Simulation summary

A surface Ir atom (bonded to 9 Ir, and to C of the adsorbate; 0.1 Å above the adsorbate-free surface's top heavy atom) beside intact adsorbed HCHO on clean Ir(111) surface (at a coverage of 0.98/nm²) was studied in r2SCAN ΔSCF on r2SCAN+rVV10 geometries (remark: at best metastable, as a reacted form is lower), where its binding energy Eb of the iridium 4f7/2 level with respect to the Fermi energy after calibration to one experimental line equals 60.47 eV, its ΔEB(Ir 4f7/2) relative to the substrate line equals -0.34 eV, its Ir 4f7/2 core-level shift excluding final-state screening, relative to the same line of the substrate equals -0.49 eV and its core-hole screening contribution to the Ir 4f7/2 BE shift relative to the substrate signal equals 0.15 eV.